DFT results

* CdBe4Te5 (I-4m2), Si_Te: r2SCAN+rVV10, against HSE06's band edges defect's acceptor level, above the valence-band top 1.00 eV, defect's deepest level, from the nearer band edge 1.00 eV
* TiNb2N (P4/nmm): r2SCAN, harmonic lowest optical phonon at Γ (negative if imaginary) by r2SCAN 82 cm⁻¹, highest phonon at Γ without the LO shift by r2SCAN 615 cm⁻¹, lowest phonon among the waves that double the cell (negative if imaginary) by r2SCAN 31 cm⁻¹, most imaginary phonon (negative, or 0 if there is none) by r2SCAN -25 cm⁻¹, top of the phonon spectrum by r2SCAN 615 cm⁻¹
* NaErF4 (I41/amd), (101) surface: r²SCAN surface energy 0.56 J/m2
* Ba2MgAsP(0 1 0) surface (Cmc21): r²SCAN surface energy 0.67 J/m2
* CoNb8Mo3O32 (P1): r²SCAN shear modulus 51 GPa, Young's modulus 135 GPa
* nickel niobate (NiNb2O6) (P-1): r2SCAN+U bulk modulus 97 GPa
* Ca7Ir16NbO48 (C2/m): HSE06 calculated band gap 0.53 eV
* Ba2CuO2Cl2 (I4/mmm): r2SCAN+rVV10 elongation of the equilibrium shape 1, flatness of the equilibrium shape 2.61, share of the equilibrium shape on its main form of face 53 %, mean surface energy of the equilibrium shape 0.48 J/m², formation energy of a 5 nm particle -2.335 eV per atom, sphericity of the equilibrium shape 0.80
* Ca2Ge7O16 (P-4b2): HSE06 calculated band gap 5.08 eV; vs expt.: optical gap 5.5 eV (powder, diffuse reflectance)
* Au2RhIn (P4/mmm): r²SCAN energy of formation -0.24 eV/atom
* SrMg5Ge2 (Immm), B_i: r²SCAN binding energy of one added B atom -1.92 eV, volume that one added B atom takes up 15.2 Å³, change of the cell's net moment with one B atom added 0.70 μB
* Ta2Nb3B6 (Cmmm): r²SCAN net moment 0.00 μB/atom